Ga1 Pd6 Te1 [P4/mmm, No. 123] was studied in r2SCAN, where its bulk modulus K equals 159 GPa.

Within Stillinger-Weber (force field), Cd4 Hg1 S3 Se2 [Imm2, No. 44] is found to have a bulk modulus K of 59 GPa.

Al6 As5 P1 [R3, No. 146] was studied in MACE-MPA-0 (machine-learned potential), where its bulk modulus K equals 86 GPa.

Ga1 Ir3 Mg2 [R-3m, No. 166] (lattice fixed to that of Mg2Co3Ga) was studied in PBEsol, where its bulk modulus K equals 369 GPa.